Computed values

r2SCAN meta-GGA predicts that a neutral N vacancy (site 7 of 7) in Ga4Al4N7P in Cm (32-atom cell) has an average outward breathing displacement of the defect's nearest neighbours of -0.011 Å and a maximum change in position of a host atom of 0.220 Å.